{"compound": "4H-SiC", "system": "vacancy–hydrogen complex (V_Si–H_i), 4H polytype, charge -2, spin 1/2, on the quasi-cubic site of Si, about C1 symmetry, nucleus: Si with 4 C at 1.83 to 1.90 Å, 1.83 Å from the atom with the most spin, the lower in isotropic coupling's size of 2 such", "method": "PBEsol on HSE06 geometries", "remark": "the isotropic part lacks core polarization", "isotropic ²⁹Si hyperfine coupling a [MHz]": 21.3, "axial ²⁹Si hyperfine coupling b (A∥ = a + 2b) [MHz]": 0.47}
{"compound": "beta-Si3N4", "space_group": "P6_3/m, #176", "system": "carbon–vacancy complex (C_Si–V_N), charge -2, spin 1/2, on the N site with 3 Si at a mean 1.74 Å, about C1 symmetry, nucleus: Si with 4 N at 1.73 to 1.76 Å, 2.9 Å from the atom with the most spin", "method": "hybrid DFT (HSE06)", "remark": "the isotropic part lacks core polarization", "isotropic ²⁹Si hyperfine coupling a [MHz]": -22.8, "axial ²⁹Si hyperfine coupling b (A∥ = a + 2b) [MHz]": -2.27}
{"compound": "α-quartz SiO2", "space_group": "P3_221, #154", "system": "vacancy–lithium complex (V_Si–Li_i), charge -2, spin 1/2, about C1 symmetry, nucleus: Si with 4 O at 1.59 to 1.65 Å, 3.59 Å from the atom with the most spin", "method": "DD-PBE0 on HSE06 geometries", "remark": "HSE06, which gave the structure, may spread the hole too far; the isotropic part lacks core polarization", "isotropic ²⁹Si hyperfine coupling a [MHz]": -0.35, "axial ²⁹Si hyperfine coupling b (A∥ = a + 2b) [MHz]": -3.05}
{"compound": "diamond cubic Si", "system": "tantalum interstitial defect, charge 0, spin 1/2, about C3v symmetry, nucleus: Si with 4 Si at 2.36 Å, 5.93 Å from the atom with the most spin, mean of 3 alike", "method": "hybrid DFT (HSE06)", "remark": "sensitive to the k-mesh; the isotropic part lacks core polarization", "isotropic ²⁹Si hyperfine coupling a [MHz]": -11.7, "axial ²⁹Si hyperfine coupling b (A∥ = a + 2b) [MHz]": -0.66}
{"compound": "HfSiO4", "space_group": "I41/amd", "system": "Al on Si's site, charge 0, spin 1/2, about Cs symmetry, nucleus: Si with 4 O at 1.62 to 1.64 Å, 3.95 Å from the atom with the most spin", "method": "DD-PBE0 on HSE06 geometries", "remark": "a lower, rearranged state exists; the isotropic part lacks core polarization", "isotropic ²⁹Si hyperfine coupling a [MHz]": 1.23, "axial ²⁹Si hyperfine coupling b (A∥ = a + 2b) [MHz]": -0.21}
{"compound": "zinc-blende Si0.5Ge0.5", "space_group": "F-43m, #216", "system": "vacancy–vacancy complex (V_Ge–V_Si), an ordered alloy, charge -2, spin 1, about Cs symmetry, nucleus: Si with 4 Ge at 2.40 to 2.44 Å, 4.33 Å from the atom with the most spin, mean of 4 alike", "method": "PBEsol on HSE06 geometries", "remark": "not a gapped ground state in this method; the isotropic part lacks core polarization", "isotropic ²⁹Si hyperfine coupling a [MHz]": -11.8, "axial ²⁹Si hyperfine coupling b (A∥ = a + 2b) [MHz]": -2.63}
{"compound": "orthorhombic Si2N2O", "space_group": "Cmc2_1, #36", "system": "germanium on the silicon site, charge -1, spin 1/2, about C1 symmetry, nucleus: Si with 1 O at 1.61 Å and 3 N at 1.73 to 1.75 Å, 2.99 Å from the atom with the most spin", "method": "DD-PBE0 on HSE06 geometries", "remark": "this charge is never the stable one; the isotropic part lacks core polarization", "isotropic ²⁹Si hyperfine coupling a [MHz]": 11.9, "axial ²⁹Si hyperfine coupling b (A∥ = a + 2b) [MHz]": -0.95}